Calculated properties

Q: What does HSE06 give for an interstitial H atom near the interface of a GeO2 layer on Ge(001) (1.7 Å into the amorphous GeO2 from interface 1, bonded to 1 O at charge +1, bonded to 1 H at charge -1) (remark: one site in one model; one charge is only metastable; the H stays a proton, with its electrons on the stack's own atoms; this method missed its lab check)?
A: The transition level above valence band of Ge (+1/0) is 0.73 eV, the transition level below conduction band of Ge (+1/0) is -0.07 eV, the transition level above valence band of amorphous GeO2 (+1/0) is 4.23 eV and the transition level below conduction band of amorphous GeO2 (+1/0) is 0.95 eV.